{"formula": "Au1 Fe5 Pd6", "sg": "Immm, #71", "xc": "r2SCAN meta-GGA", "E_f [eV atom⁻¹]": -0.12}
{"formula": "Br2 Er1 Se2 Tb1", "sg": "Pmm2, #25", "xc": "r2SCAN+rVV10", "E_f [eV atom⁻¹]": -2.17}
{"formula": "Ca1 Cd1 Co1 F6", "sg": "P-31c, #163", "xc": "r2SCAN+U", "E_f [eV atom⁻¹]": -2.97}
{"formula": "Ca1 O6 U2", "sg": "Immm, #71", "xc": "r2SCAN+U", "E_f [eV atom⁻¹]": -3.54}
{"formula": "GaCrF4", "sg": "C2/c", "xc": "r2SCAN+U", "E_f [eV atom⁻¹]": -2.58}
{"formula": "Li2 S4 U1", "sg": "Imma, #74", "xc": "r2SCAN meta-GGA", "E_f [eV atom⁻¹]": -1.38}
{"formula": "Ca1 Cu12", "sg": "I4/mmm, #139", "xc": "r2SCAN meta-GGA", "E_f [eV atom⁻¹]": -0.03}
{"formula": "As1 Ca1 O3", "sg": "Cmcm, #63", "xc": "r2SCAN meta-GGA", "E_f [eV atom⁻¹]": -2.19}
{"formula": "Hg2 O4 W1", "sg": "C2/c, #15", "xc": "r2SCAN meta-GGA", "E_f [eV atom⁻¹]": -1.50, "observed": "Hg2 O4 W1 (phase not stated): formation enthalpy = -958 kJ/mol, or -1.42 eV/atom (298 K)"}
{"formula": "Au4 Li15", "sg": "I-43d, #220", "xc": "r2SCAN meta-GGA", "E_f [eV atom⁻¹]": -0.34}
{"formula": "Li2NiAl8", "sg": "P4/mmm", "xc": "r2SCAN meta-GGA", "E_f [eV atom⁻¹]": -0.21}
{"formula": "Hf3Ir3GaGe2", "sg": "P-62m", "xc": "r2SCAN meta-GGA", "E_f [eV atom⁻¹]": -0.92}